Relaxed structures from a DFT study of Na on Ca's site next to Y on Ca's site in CaF2 (Fm-3m)

They can include metastable forms and reference structures, such as a clean host or a free molecule. Learned potentials proposed many of the starting structures, and made any amorphous part.

A periodic cell (Ca38F80NaY, charge +1, net moment 1 μB), relaxed in HSE06:
120
Lattice="-5.4676 8.2014 8.2014 -8.2014 8.2014 -5.4676 -8.2014 -5.4676 8.2014" pbc="T T T"
Ca -8.285 5.465 -2.685
F -6.86 4.093 -1.362
F -4.108 4.075 -1.369
F -6.806 6.815 -1.391
F -9.563 6.838 -1.33
F -9.564 9.55 -1.334
Ca -2.715 2.743 0.031
Ca -5.461 5.446 0.013
Ca -10.948 5.463 -0.007
Ca -8.197 8.196 0.005
Ca -10.947 10.922 -0.007
F -4.124 1.369 1.325
F -12.297 6.832 1.343
F -6.848 1.368 1.367
F -1.399 1.427 1.391
F -12.281 4.092 1.377
F -9.565 4.098 1.369
F -6.832 4.095 1.366
F -4.094 4.101 1.373
F -9.57 6.837 1.398
F -6.829 6.827 1.364
F -12.305 9.551 1.354
F -9.566 9.576 1.393
F -12.291 12.257 1.381
Ca -8.207 0.008 2.741
Ca -2.714 -0.005 2.69
Ca -10.941 2.729 2.738
Ca -5.467 2.735 2.733
Ca -8.203 5.443 2.706
Ca -13.631 5.466 2.651
Ca -10.958 8.218 2.699
Ca -13.679 10.937 2.726
F -6.833 -1.355 4.102
F -4.092 -1.366 4.074
F -12.339 1.342 4.132
F -9.588 1.37 4.111
F -6.844 1.388 4.098
F -4.095 1.369 4.071
F -15.058 1.743 4.092
F -15.057 3.684 4.088
F -12.35 4.121 4.133
F -9.596 4.127 4.099
F -6.845 4.135 4.102
F -4.108 4.102 4.111
F -15.021 6.588 4.105
F -12.278 6.87 4.077
F -9.532 6.883 4.142
F -6.899 6.898 4.111
F -15.016 9.459 4.1
F -9.536 9.524 4.139
F -12.278 9.656 4.088
F -15.028 12.221 4.123
F -12.3 12.531 4.113
F -15.071 14.951 4.131
Ca -5.466 0.018 5.439
Ca -8.171 -2.719 5.482
Ca -10.919 -0.024 5.473
Ca -8.199 2.747 5.474
Ca -16.478 5.459 5.511
Ca -10.952 5.461 5.469
Ca -5.447 5.459 5.485
Ca -13.665 8.176 5.469
Y -8.21 8.21 5.461
Ca -16.417 10.911 5.49
Ca -10.97 10.993 5.467
Ca -13.536 2.719 5.61
F -6.958 6.844 6.72
F -6.95 9.567 6.716
F -6.816 -4.03 6.808
F -9.558 -1.38 6.845
F -6.817 -1.321 6.835
F -9.548 1.366 6.84
F -6.829 1.396 6.833
F -15.007 4.108 6.806
F -9.556 4.132 6.838
F -17.784 6.824 6.84
F -15.045 6.841 6.83
F -12.297 6.823 6.828
F -9.559 6.899 6.774
F -9.558 9.526 6.77
F -15.031 9.564 6.831
F -12.295 9.563 6.821
F -17.799 12.294 6.848
F -15.062 12.298 6.847
F -12.25 1.337 6.879
F -12.255 4.104 6.875
F -6.821 4.123 6.851
F -17.792 9.56 6.851
Na -5.62 8.197 8.051
Ca -8.194 -0.014 8.198
Ca -10.888 2.732 8.236
Ca -13.67 5.483 8.211
Ca -8.184 5.453 8.233
Ca -16.401 8.213 8.193
Ca -10.971 8.208 8.222
Ca -19.186 10.937 8.229
Ca -13.679 10.924 8.207
F -17.764 6.841 9.55
F -9.593 6.835 9.524
F -20.49 9.501 9.541
F -9.558 -1.332 9.582
F -12.294 1.368 9.569
F -9.551 1.371 9.58
F -15.031 4.104 9.563
F -12.293 4.103 9.565
F -9.551 4.103 9.586
F -15.041 6.84 9.567
F -12.319 6.84 9.571
F -17.753 9.58 9.576
F -15.041 9.569 9.576
Ca -10.943 0.008 10.946
Ca -13.645 2.737 10.901
Ca -16.399 5.492 10.904
Ca -10.935 5.471 10.938
Ca -19.102 8.207 10.858
F -12.346 1.372 12.288
F -15.1 4.051 12.31
F -12.347 4.107 12.285
F -17.774 6.803 12.281
F -15.034 6.811 12.303

A periodic cell (Ca38F80NaY), relaxed in HSE06:
120
Lattice="-5.4676 8.2014 8.2014 -8.2014 8.2014 -5.4676 -8.2014 -5.4676 8.2014" pbc="T T T"
F -6.835 6.831 -4.106
Ca -8.202 5.468 -2.73
F -4.045 4.042 -1.356
F -6.794 4.102 -1.4
F -9.571 6.835 -1.368
F -6.838 6.836 -1.368
F -9.535 9.567 -1.407
Ca -8.161 2.733 0.03
Y -2.748 2.733 0.011
Ca -10.933 5.461 0.003
Ca -5.496 5.468 0.023
Ca -8.205 8.204 0.003
Ca -10.962 10.936 -0.045
F -6.853 1.312 1.316
F -3.992 1.364 1.254
F -1.385 1.424 1.31
F -3.995 4.094 1.257
F -6.86 4.154 1.317
F -12.328 4.105 1.365
F -9.588 4.097 1.368
F -12.316 6.836 1.362
F -9.57 6.834 1.361
F -6.832 6.865 1.362
F -12.302 9.575 1.368
F -9.567 9.573 1.352
F -12.301 12.301 1.367
Ca -8.171 0.033 2.732
Ca -10.943 2.741 2.726
Ca -8.182 5.438 2.728
Ca -13.676 5.476 2.725
Ca -10.939 8.198 2.712
Ca -13.667 10.946 2.724
Ca -13.647 16.374 2.726
Ca -2.756 -0.006 2.76
Na -5.518 2.735 2.781
F -6.824 -1.39 4.09
F -4.098 -1.399 4.096
F -4.051 1.314 4.115
F -12.317 1.368 4.095
F -9.6 1.378 4.093
F -15.056 4.096 4.1
F -12.329 4.105 4.099
F -9.604 4.101 4.096
F -4.052 4.152 4.116
F -15.047 6.843 4.102
F -12.309 6.836 4.096
F -9.571 6.834 4.094
F -6.831 6.861 4.086
F -15.027 9.575 4.111
F -12.3 9.569 4.087
F -9.567 9.567 4.099
F -15.034 12.318 4.112
F -12.301 12.306 4.087
F -15.033 15.068 4.098
F -6.892 1.319 4.156
F -6.892 4.155 4.15
Ca -10.933 0.029 5.433
Ca -5.465 0.032 5.433
Ca -8.179 2.744 5.439
Ca -5.469 5.439 5.431
Ca -8.202 8.175 5.43
Ca -10.955 10.936 5.425
Ca -13.668 2.727 5.469
Ca -16.363 5.468 5.492
Ca -10.935 5.462 5.462
Ca -13.654 8.206 5.471
Ca -16.387 10.933 5.479
F -6.866 -4.099 6.829
F -6.865 -1.358 6.828
F -12.303 1.333 6.83
F -9.563 1.341 6.828
F -15.017 4.099 6.841
F -12.293 4.081 6.834
F -9.566 4.103 6.836
F -17.732 6.835 6.798
F -15.013 6.831 6.839
F -12.296 6.826 6.836
F -9.568 6.862 6.829
F -6.833 6.864 6.822
F -17.762 9.562 6.836
F -15.011 9.565 6.839
F -12.258 9.565 6.803
F -9.512 9.625 6.845
F -17.759 12.285 6.834
F -15.014 12.301 6.841
F -9.616 -1.413 6.881
F -6.829 1.381 6.861
F -6.831 4.116 6.859
Ca -8.17 0.032 8.199
Ca -10.926 2.718 8.199
Ca -13.656 5.463 8.212
Ca -8.199 5.473 8.197
Ca -16.388 8.205 8.205
Ca -10.958 8.194 8.224
Ca -19.135 10.931 8.196
F -9.585 -1.425 9.513
F -9.559 1.335 9.571
F -12.303 1.352 9.57
F -15.034 4.114 9.578
F -12.293 4.079 9.564
F -9.559 4.083 9.565
F -17.766 6.836 9.553
F -15.027 6.84 9.577
F -12.292 6.801 9.569
F -9.569 6.832 9.57
F -20.503 9.567 9.562
F -17.775 9.569 9.563
F -15.047 9.576 9.57
Ca -13.667 2.737 10.931
Ca -16.401 5.478 10.924
Ca -10.925 5.453 10.932
Ca -19.139 8.197 10.913
Ca -10.953 0 10.962
F -12.3 1.393 12.296
F -15.033 4.114 12.324
F -12.297 4.102 12.3
F -17.769 6.84 12.303
F -15.031 6.845 12.327
Ca -13.642 5.478 13.636
F -15.083 4.151 15.078

A periodic cell (Ca38F80NaY, charge +1, net moment 1 μB), relaxed in DD-r2SCAN (45.6% exact exchange):
120
Lattice="-5.4035 8.1053 8.1053 -8.1053 8.1053 -5.4035 -8.1053 -5.4035 8.1053" pbc="T T T"
Ca -8.183 5.411 -2.665
F -4.059 4.029 -1.357
F -6.78 4.056 -1.352
F -6.727 6.74 -1.382
F -9.454 6.763 -1.324
F -9.453 9.443 -1.327
Ca -2.684 2.713 0.024
Ca -10.82 5.402 -0.011
Ca -5.397 5.385 0.009
Ca -8.102 8.104 -0.001
Ca -10.819 10.799 -0.011
F -6.768 1.356 1.348
F -4.072 1.357 1.308
F -6.755 4.049 1.345
F -9.458 4.053 1.349
F -12.155 6.757 1.325
F -6.751 6.751 1.344
F -12.163 9.449 1.337
F -1.372 1.406 1.36
F -12.142 4.048 1.356
F -4.048 4.055 1.353
F -9.459 6.759 1.374
F -9.455 9.464 1.37
F -12.148 12.126 1.359
Ca -13.478 5.4 2.622
Ca -8.112 0.011 2.706
Ca -2.681 0 2.654
Ca -10.816 2.7 2.703
Ca -5.404 2.706 2.698
Ca -8.109 5.382 2.67
Ca -10.832 8.122 2.664
Ca -13.518 10.815 2.695
F -4.045 -1.345 4.024
F -6.765 1.374 4.047
F -4.047 1.356 4.021
F -14.886 1.741 4.036
F -14.886 3.631 4.031
F -9.483 4.081 4.047
F -6.765 4.088 4.049
F -12.137 6.778 4.025
F -14.843 9.376 4.05
F -12.138 9.524 4.039
F -6.755 -1.337 4.05
F -12.198 1.331 4.081
F -9.477 1.357 4.06
F -12.21 4.069 4.081
F -4.061 4.056 4.058
F -14.847 6.544 4.053
F -9.425 6.804 4.085
F -6.816 6.815 4.056
F -9.428 9.423 4.083
F -14.855 12.098 4.07
F -12.16 12.36 4.057
F -14.884 14.794 4.066
Ca -8.079 -2.686 5.414
Ca -10.792 -0.021 5.406
Ca -5.402 0.02 5.374
Ca -8.104 2.716 5.406
Ca -16.28 5.396 5.437
Ca -10.824 5.4 5.402
Ca -5.387 5.398 5.417
Ca -13.508 8.085 5.397
Y -8.114 8.117 5.394
Ca -16.224 10.789 5.421
Ca -10.844 10.864 5.397
Ca -13.379 2.69 5.541
F -6.872 6.763 6.641
F -6.748 -3.99 6.735
F -14.832 4.061 6.718
F -14.87 6.758 6.745
F -12.154 6.751 6.744
F -9.449 6.817 6.695
F -9.449 9.42 6.691
F -14.855 9.451 6.747
F -12.152 9.458 6.738
F -9.446 -1.359 6.762
F -6.737 -1.311 6.751
F -12.106 1.323 6.798
F -9.438 1.353 6.756
F -6.75 1.375 6.751
F -12.112 4.063 6.795
F -9.446 4.086 6.753
F -6.744 4.072 6.765
F -17.575 6.749 6.756
F -17.585 9.455 6.768
F -17.59 12.154 6.765
F -14.882 12.157 6.761
Na -5.558 8.104 7.951
Ca -8.096 -0.011 8.102
Ca -10.761 2.702 8.136
Ca -13.51 5.422 8.111
Ca -8.089 5.395 8.13
Ca -16.211 8.119 8.093
Ca -10.843 8.115 8.122
Ca -18.963 10.811 8.13
Ca -13.521 10.8 8.105
F -14.858 4.06 9.446
F -17.559 6.764 9.435
F -14.865 6.765 9.45
F -9.478 6.758 9.411
F -20.261 9.403 9.436
F -9.448 -1.319 9.467
F -12.152 1.355 9.454
F -9.44 1.353 9.465
F -12.15 4.059 9.45
F -9.44 4.057 9.47
F -12.174 6.763 9.456
F -17.55 9.47 9.459
F -14.867 9.461 9.46
Ca -18.886 8.119 10.734
Ca -10.815 0.01 10.815
Ca -13.487 2.708 10.77
Ca -16.209 5.432 10.772
Ca -10.807 5.41 10.807
F -12.201 1.358 12.143
F -12.2 4.062 12.14
F -17.569 6.734 12.134
F -14.919 4.01 12.16
F -14.861 6.733 12.155
F -14.97 4.057 14.745

A periodic cell (Ca38F80NaY), relaxed in DD-r2SCAN (45.6% exact exchange):
120
Lattice="-5.4035 8.1053 8.1053 -8.1053 8.1053 -5.4035 -8.1053 -5.4035 8.1053" pbc="T T T"
F -6.757 6.752 -4.056
Ca -8.109 5.405 -2.697
F -6.72 4.054 -1.38
F -9.461 6.755 -1.351
F -6.76 6.757 -1.35
F -9.428 9.455 -1.386
F -4.005 4 -1.339
Ca -8.068 2.702 0.031
Y -2.72 2.702 0.014
Ca -10.807 5.398 0.004
Ca -5.433 5.405 0.024
Ca -8.112 8.108 0.004
Ca -10.836 10.808 -0.042
F -3.955 1.346 1.248
F -6.77 1.303 1.308
F -1.369 1.404 1.3
F -6.776 4.1 1.308
F -3.957 4.051 1.251
F -12.174 6.756 1.346
F -9.46 6.754 1.347
F -6.755 6.783 1.348
F -9.459 9.462 1.339
F -9.476 4.049 1.352
F -12.184 4.057 1.351
F -12.16 9.463 1.354
F -12.159 12.158 1.352
Ca -8.078 0.033 2.701
Ca -2.727 -0.004 2.728
Ca -10.816 2.709 2.695
Ca -13.518 5.412 2.695
Ca -8.088 5.375 2.697
Ca -10.813 8.102 2.682
Ca -13.51 10.818 2.693
Ca -13.49 16.183 2.696
Na -5.46 2.703 2.754
F -6.747 -1.372 4.044
F -12.174 1.353 4.048
F -9.487 1.361 4.046
F -9.492 4.054 4.05
F -12.167 6.756 4.05
F -9.462 6.753 4.047
F -6.754 6.779 4.04
F -12.159 9.457 4.041
F -12.16 12.163 4.042
F -4.053 -1.38 4.05
F -6.809 1.309 4.104
F -4.012 1.305 4.064
F -14.881 4.048 4.053
F -12.186 4.057 4.053
F -6.809 4.102 4.098
F -4.012 4.099 4.065
F -14.873 6.762 4.055
F -14.854 9.463 4.064
F -9.458 9.456 4.054
F -14.861 12.172 4.063
F -14.86 14.89 4.052
Ca -10.808 0.029 5.372
Ca -5.404 0.032 5.371
Ca -13.51 2.696 5.407
Ca -8.086 2.712 5.377
Ca -16.175 5.404 5.429
Ca -10.81 5.399 5.4
Ca -5.407 5.376 5.369
Ca -13.498 8.11 5.409
Ca -8.109 8.08 5.369
Ca -16.198 10.805 5.416
Ca -10.83 10.808 5.364
F -6.785 -1.342 6.75
F -9.454 1.327 6.75
F -17.53 6.756 6.722
F -6.756 6.782 6.745
F -12.12 9.454 6.727
F -6.787 -4.051 6.751
F -9.504 -1.393 6.8
F -12.161 1.319 6.752
F -6.752 1.364 6.779
F -12.153 4.035 6.755
F -14.845 4.051 6.761
F -9.458 4.055 6.757
F -6.755 4.067 6.778
F -12.155 6.748 6.757
F -14.841 6.752 6.76
F -9.459 6.782 6.751
F -17.557 9.452 6.757
F -14.839 9.454 6.76
F -9.407 9.509 6.765
F -17.555 12.143 6.756
F -14.842 12.157 6.762
Ca -8.078 0.031 8.105
Ca -10.801 2.688 8.104
Ca -13.499 5.4 8.117
Ca -8.106 5.408 8.102
Ca -16.199 8.109 8.11
Ca -10.832 8.1 8.129
Ca -18.914 10.803 8.102
F -9.473 -1.404 9.407
F -17.561 6.755 9.443
F -12.161 1.34 9.459
F -9.451 1.321 9.461
F -12.151 4.034 9.454
F -9.449 4.037 9.454
F -14.861 4.065 9.466
F -12.152 6.724 9.459
F -14.854 6.76 9.466
F -9.459 6.752 9.459
F -20.266 9.455 9.451
F -17.569 9.457 9.453
F -14.872 9.463 9.458
Ca -10.828 0.001 10.833
Ca -13.51 2.705 10.804
Ca -16.212 5.413 10.798
Ca -10.8 5.39 10.806
Ca -18.917 8.102 10.788
F -12.159 1.376 12.154
F -14.861 4.066 12.18
F -12.157 4.054 12.157
F -17.563 6.76 12.161
F -14.858 6.764 12.182
Ca -13.486 5.414 13.479
F -14.907 4.1 14.901

A periodic cell (Ca38F80NaY, charge +1, net moment 1 μB), relaxed in r2SCAN:
120
Lattice="-5.4383 8.1575 8.1575 -8.1575 8.1575 -5.4383 -8.1575 -5.4383 8.1575" pbc="T T T"
Ca -8.239 5.45 -2.679
F -6.824 4.08 -1.361
F -4.085 4.058 -1.365
F -6.774 6.785 -1.386
F -9.518 6.808 -1.33
F -9.517 9.5 -1.333
Ca -2.702 2.731 0.026
Ca -10.891 5.437 -0.011
Ca -5.433 5.421 0.008
Ca -8.156 8.156 0.003
Ca -10.889 10.868 -0.01
F -4.101 1.365 1.319
F -12.235 6.798 1.334
F -12.243 9.507 1.346
F -6.813 1.364 1.357
F -1.387 1.411 1.371
F -12.218 4.071 1.361
F -9.517 4.079 1.357
F -6.798 4.076 1.353
F -4.074 4.082 1.362
F -9.521 6.804 1.385
F -6.795 6.793 1.354
F -9.517 9.527 1.38
F -12.227 12.201 1.37
Ca -13.564 5.429 2.637
Ca -8.165 0.01 2.723
Ca -2.702 -0.001 2.672
Ca -10.882 2.718 2.719
Ca -5.439 2.724 2.716
Ca -8.16 5.417 2.687
Ca -10.902 8.175 2.682
Ca -13.608 10.883 2.709
F -4.075 1.364 4.048
F -4.073 -1.355 4.051
F -6.799 -1.347 4.077
F -12.271 1.342 4.103
F -9.536 1.366 4.085
F -6.809 1.382 4.073
F -14.978 1.704 4.066
F -14.975 3.72 4.064
F -12.28 4.096 4.103
F -9.542 4.107 4.073
F -6.808 4.114 4.075
F -4.086 4.083 4.085
F -14.943 6.569 4.079
F -12.217 6.828 4.052
F -9.487 6.846 4.111
F -6.855 6.857 4.083
F -14.938 9.423 4.074
F -9.491 9.485 4.111
F -12.216 9.599 4.065
F -14.949 12.17 4.096
F -12.238 12.462 4.084
F -14.984 14.888 4.095
Ca -8.13 -2.703 5.449
Ca -10.863 -0.02 5.439
Ca -5.439 0.018 5.408
Ca -8.157 2.734 5.44
Ca -10.894 5.434 5.435
Ca -13.592 8.136 5.435
Y -8.164 8.169 5.432
Ca -10.911 10.937 5.434
Ca -16.387 5.423 5.474
Ca -5.419 5.433 5.452
Ca -16.329 10.857 5.455
Ca -13.473 2.709 5.567
F -6.911 6.806 6.689
F -9.511 6.859 6.742
F -9.512 9.484 6.738
F -6.79 -4.018 6.773
F -9.509 -1.368 6.804
F -6.782 -1.319 6.796
F -12.188 1.334 6.836
F -9.5 1.361 6.798
F -6.795 1.386 6.794
F -14.931 4.086 6.77
F -12.194 4.088 6.833
F -9.508 4.111 6.796
F -6.788 4.099 6.808
F -17.687 6.789 6.798
F -14.965 6.803 6.786
F -12.232 6.792 6.789
F -17.697 9.513 6.808
F -14.949 9.514 6.789
F -12.23 9.518 6.781
F -17.702 12.231 6.806
F -14.979 12.237 6.804
Na -5.58 8.158 8.016
Ca -16.314 8.171 8.143
Ca -8.152 -0.012 8.151
Ca -10.832 2.72 8.185
Ca -8.141 5.429 8.184
Ca -13.598 5.456 8.163
Ca -10.914 8.167 8.176
Ca -19.084 10.881 8.178
Ca -13.607 10.87 8.157
F -9.507 -1.328 9.527
F -12.229 1.364 9.513
F -9.501 1.362 9.523
F -14.954 4.086 9.51
F -12.228 4.084 9.509
F -9.501 4.083 9.53
F -17.672 6.809 9.495
F -14.961 6.808 9.51
F -12.253 6.806 9.517
F -9.541 6.801 9.473
F -20.389 9.464 9.493
F -17.66 9.533 9.516
F -14.961 9.521 9.519
Ca -13.572 2.725 10.838
Ca -16.314 5.468 10.842
Ca -19.005 8.176 10.799
Ca -10.884 0.009 10.883
Ca -10.878 5.444 10.876
F -12.278 1.366 12.219
F -15.012 4.038 12.238
F -12.277 4.088 12.216
F -17.683 6.777 12.211
F -14.957 6.778 12.232
F -15.062 4.084 14.845

A periodic cell (Ca38F80NaY), relaxed in r2SCAN:
120
Lattice="-5.4383 8.1575 8.1575 -8.1575 8.1575 -5.4383 -8.1575 -5.4383 8.1575" pbc="T T T"
F -6.801 6.795 -4.082
Ca -8.162 5.44 -2.714
F -6.764 4.08 -1.39
F -9.522 6.798 -1.359
F -6.804 6.8 -1.359
F -9.488 9.516 -1.395
F -4.033 4.028 -1.349
Ca -8.12 2.719 0.031
Y -2.739 2.719 0.015
Ca -10.877 5.433 0.005
Ca -5.469 5.44 0.024
Ca -8.164 8.16 0.005
Ca -10.906 10.878 -0.042
F -6.814 1.312 1.316
F -3.985 1.356 1.261
F -1.377 1.411 1.311
F -6.82 4.126 1.316
F -3.987 4.075 1.263
F -9.52 9.523 1.347
F -12.263 4.084 1.36
F -9.538 4.075 1.361
F -12.252 6.8 1.355
F -9.521 6.797 1.356
F -6.799 6.827 1.357
F -12.239 9.524 1.362
F -12.238 12.236 1.36
Ca -8.129 0.033 2.718
Ca -2.744 -0.005 2.747
Ca -10.887 2.727 2.712
Ca -13.605 5.447 2.712
Ca -8.14 5.409 2.714
Ca -10.883 8.155 2.699
Ca -13.597 10.888 2.71
Ca -13.577 16.287 2.713
Na -5.488 2.72 2.765
F -6.79 -1.381 4.069
F -4.079 -1.39 4.076
F -6.852 1.318 4.13
F -4.038 1.314 4.09
F -12.253 1.362 4.074
F -9.549 1.371 4.072
F -14.977 4.074 4.079
F -12.265 4.084 4.079
F -9.553 4.08 4.076
F -6.852 4.128 4.124
F -4.038 4.125 4.09
F -14.969 6.806 4.082
F -12.245 6.8 4.076
F -9.522 6.797 4.073
F -6.797 6.823 4.066
F -14.949 9.524 4.09
F -12.237 9.518 4.066
F -9.519 9.516 4.079
F -12.239 12.242 4.067
F -14.957 12.251 4.09
F -14.956 14.986 4.078
Ca -10.877 0.03 5.406
Ca -5.439 0.032 5.405
Ca -13.597 2.713 5.442
Ca -8.138 2.73 5.411
Ca -10.879 5.434 5.434
Ca -5.442 5.41 5.403
Ca -8.161 8.131 5.403
Ca -13.585 8.162 5.443
Ca -10.9 10.878 5.398
Ca -16.278 5.439 5.465
Ca -16.302 10.875 5.451
F -6.831 -4.077 6.794
F -9.563 -1.399 6.842
F -6.829 -1.35 6.793
F -12.24 1.328 6.796
F -9.515 1.336 6.793
F -6.795 1.373 6.823
F -14.94 4.077 6.806
F -12.231 4.061 6.799
F -9.518 4.082 6.8
F -6.798 4.094 6.822
F -17.642 6.799 6.766
F -14.936 6.795 6.804
F -12.234 6.791 6.801
F -9.52 6.825 6.794
F -6.799 6.825 6.787
F -17.67 9.512 6.801
F -14.935 9.514 6.804
F -12.198 9.515 6.769
F -9.471 9.568 6.807
F -17.667 12.22 6.8
F -14.937 12.235 6.806
Ca -8.129 0.032 8.157
Ca -10.87 2.705 8.156
Ca -13.586 5.434 8.17
Ca -8.158 5.443 8.154
Ca -16.303 8.162 8.163
Ca -10.903 8.151 8.181
Ca -19.035 10.873 8.155
F -9.533 -1.411 9.47
F -12.239 1.347 9.52
F -9.511 1.33 9.522
F -14.956 4.092 9.527
F -12.229 4.059 9.514
F -9.51 4.063 9.515
F -17.674 6.799 9.504
F -14.949 6.803 9.527
F -12.23 6.767 9.52
F -9.52 6.796 9.52
F -20.396 9.516 9.512
F -17.682 9.518 9.514
F -14.968 9.525 9.52
Ca -10.897 0.001 10.905
Ca -13.597 2.723 10.874
Ca -16.316 5.449 10.867
Ca -10.869 5.425 10.875
Ca -19.039 8.154 10.857
F -12.237 1.385 12.233
F -12.234 4.08 12.236
F -17.676 6.804 12.239
F -14.956 4.092 12.258
F -14.953 6.809 12.26
Ca -13.572 5.449 13.566
F -15.001 4.124 14.995
